Computed values

Formula  Case  Method  Remark  Result
the aqueous cleavage of the Hf-N bond of Hf(OH)3-NH2 (a cluster model of the oxidised surface of a nitride of Hf) by OH⁻  3 further explicit waters, etchant at 1 mol/L, hydrolysis  DLPNO-CCSD(T)/CBS//B3LYP-D4 plus ωB97M-V/SMD solvation  this method missed its lab check; the change with temperature is unreliable; the metal has fewer neighbors than in many solids, so may react far more easily than its film; the metal may hold too few waters; ωB97M-V's barriers on metals are below measured ones  per-bond log10 TST rate (rate in s⁻¹) for 1 M etchant at T = 80 °C 5.3
Pt diffusion along the Σ5 (310)[001] symmetric tilt grain boundary in fcc Cu  -  DFT-r2SCAN  this method missed its lab check  activation energy for diffusion along [001] (including any defect formation energy) 1.39 eV; activation energy for diffusion along [1-30] (including any defect formation energy) 1.49 eV; activation energy in the easiest direction minus the bulk value -0.92 eV; activation energy of the triple product sδD_gb minus that of bulk diffusion (easiest direction) -1.29 eV